## TaHfC2 (space group No. 123)
DFT (r2SCAN) results
density of states within about 0.4 eV of the Fermi level: 0.220 states/eV per atom

## Co6NiPdSi8 (space group R3)
DFT (r2SCAN) results
energy of formation: -0.4 eV per atom

## MgHgSe2 (space group R3m), (11-20) surface, 10.7 Å film
HSE06@PBE results
theoretical smallest direct gap: 1.905 eV

## ZnLi6O4 (space group No. 137), aluminum-on-zinc substitution, 1 out of 4
DFT (PBE) results
substitution energy: -1.3 eV

## Ti2SnS6 (space group No. 164), bismuth-on-sulfur substitution (site 1 of 3), 4.17% Bi doping
PBE0 results
remark: doubtful: the step to a band edge, which was taken from another method's bands, may not hold here
theoretical gap between filled and empty levels: 0.000 eV

## In2NP (space group P3m1), (11-20) surface, 7.8 Å film
PW91 results
surface energy: 0.4 J/m²

## SnPS3 (space group No. 148), thallium-on-tin substitution, 1 out of 6
r²SCAN+rVV10 results
lattice constant a: 6.561 Å
lattice constant c: 19.25 Å
mean distance from the doped site to its 6 nearest neighbours: 3.294 Å
change in volume per atom: -0.146 %

## cinnabar-type CdTe, (10-10) facet, thickness t = 5.2 Å
DFT (PBEsol) results
surface energy: 0.3 J/m²